DFT results

r2SCAN+rVV10 predicts that the TiAlN2(001) (P4/mmm) [rock salt (100)]/ZnGa2O4(100) (Fd-3m) interface has a smallest cross-interface atomic separation of 1.75 Å.